formula	method	remark	optical constant n at 1550 nm
glassy Ge₂₅Sb₂₅Se₂₈Te₂₂	r2SCAN with HSE06's shift	a learned potential made the glass	4.233